Computed values

1. orthorhombic Ga₂KP₃Zn (Ama2): r²SCAN E_form -0.48 eV/atom